First-principles data

AM05 run on Hf3ZnO (space group Cmcm) finished: density of states N(E) averaged over approximately EF ± 0.4 eV = 0.620 states/eV per atom
LDA run on Hf5Ga3 (space group P63/mcm), neutral Ga interstitial, 32-atom cell finished: density of states N(E) averaged over approximately EF ± 0.4 eV = 0.805 states/eV per atom
HSE06 run on W3MoGeSi7 (space group Imm2), neutral vacancy on the W sublattice (V_W) (next to 2 Ge and 8 Si), 36-atom supercell finished: density of states N(E) averaged over approximately EF ± 0.4 eV = 0.080 states/eV per atom
HISS run on TaW8 (space group I4/mmm) (remark: doubtful) finished: density of states N(E) averaged over approximately EF ± 0.4 eV = 0.287 states/eV per atom
LDA run on UReB3 (space group P63/mmc), substitutional Hf on the U site (Hf_U), site fraction 1/6 finished: density of states N(E) averaged over approximately EF ± 0.4 eV = 0.537 states/eV per atom
HSE06 run on Sr2PtNSb (space group P4/mmm) finished: density of states N(E) averaged over approximately EF ± 0.4 eV = 0.200 states/eV per atom
r2SCAN run on SrAg3Al2 (space group Cmcm), neutral vacancy on the Ag sublattice (V_Ag) (8-fold site), 24-atom supercell finished: density of states N(E) averaged over approximately EF ± 0.4 eV = 0.376 states/eV per atom
BEEF-vdW run on SrCu2O3 (space group Cmmm), substitutional Ca on the Cu site (Ca_Cu), site fraction 1/12 finished: density of states N(E) averaged over approximately EF ± 0.4 eV = 0.312 states/eV per atom
MS-B86bl run on TaSn2S4Se2 (space group P-3m1), substitutional Al on the Sn site (Al_Sn), site fraction 1/8 finished: density of states N(E) averaged over approximately EF ± 0.4 eV = 0.327 states/eV per atom
HSE12s run on NbTi3O8 (space group Cm), substitutional F on the O site (F_O) (site 3 of 8), site fraction 1/24 finished: density of states N(E) averaged over approximately EF ± 0.4 eV = 0.297 states/eV per atom
r2SCAN run on Sc4BiTe2Se (space group P2/m), substitutional W on the Bi site (W_Bi), site fraction 1/4 finished: density of states N(E) averaged over approximately EF ± 0.4 eV = 0.582 states/eV per atom
r2SCAN run on iron disilicide (space group P4/mmm) finished: density of states N(E) averaged over approximately EF ± 0.4 eV = 0.386 states/eV per atom
vdW-DF2 run on La3RuTe (space group C2/m), substitutional Br on the Te site (Br_Te), site fraction 1/6 (remark: doubtful: the cells may differ in a second way, such as a distortion that only some of them made, so their differences needn't come from the stated change) finished: density of states N(E) averaged over approximately EF ± 0.4 eV = 0.762 states/eV per atom
BEEF-vdW run on Mg3Pd4Al (space group I4/mmm), neutral vacancy on the Pd sublattice (V_Pd), 32-atom supercell finished: density of states N(E) averaged over approximately EF ± 0.4 eV = 0.383 states/eV per atom
PBEsol run on Ta2GaC MAX phase (space group P63/mmc), substitutional Sb on the Ga site (Sb_Ga), site fraction 1/8 finished: density of states N(E) averaged over approximately EF ± 0.4 eV = 0.383 states/eV per atom
HISS run on Ta6PdRhPt4 (space group I4/mmm) finished: density of states N(E) averaged over approximately EF ± 0.4 eV = 0.418 states/eV per atom
HSE06 run on Pt2Pd5Al (space group Pbam), neutral N at an interstitial site (N_i), 32-atom supercell finished: density of states N(E) averaged over approximately EF ± 0.4 eV = 0.598 states/eV per atom
r2SCAN run on LaScZn8Ga4 (space group C2/m) finished: density of states N(E) averaged over approximately EF ± 0.4 eV = 0.292 states/eV per atom, formation energy referenced to the Cmmm phases of ScZn4Ga2 and LaZn4Ga2 = 15.85 meV/atom
HSE06 run on TaNb2Mo5 (space group I4/mmm), substitutional Zr on the Nb site (Zr_Nb), site fraction 1/8 finished: density of states N(E) averaged over approximately EF ± 0.4 eV = 0.502 states/eV per atom
PBEsol run on LaPd6Si4 (space group P-6m2) finished: density of states N(E) averaged over approximately EF ± 0.4 eV = 0.441 states/eV per atom
OFR2 run on Zr2S (space group P63/mmc), substitutional Hf on the Zr site (Hf_Zr), site fraction 1/16 finished: density of states N(E) averaged over approximately EF ± 0.4 eV = 0.525 states/eV per atom
PBEsol run on ScNi6P4 (space group P-6m2), neutral Sc antisite on the Ni site (Sc_Ni) (4-fold site), 33-atom supercell finished: density of states N(E) averaged over approximately EF ± 0.4 eV = 0.511 states/eV per atom
r2SCAN+D3(BJ) run on GeSb3Se6 (space group P1) finished: density of states N(E) averaged over approximately EF ± 0.4 eV = 0.351 states/eV per atom
vdW-DF2 run on Ga12Te3Se3S4 (space group P2/m) finished: density of states N(E) averaged over approximately EF ± 0.4 eV = 0.335 states/eV per atom